Simulation summary

Task: estimate the HSEsol result for interstitial O next to interstitial O in alpha-quartz SiO2 (in its lowest form at each charge) (remark: depends on the cell's size; not checked against measurements).
Answer: ∂(ε(0/-1) − E_VBM)/∂P 1 meV/GPa and d(E_C − E_T)/dp, 0/-1 level 103 meV/GPa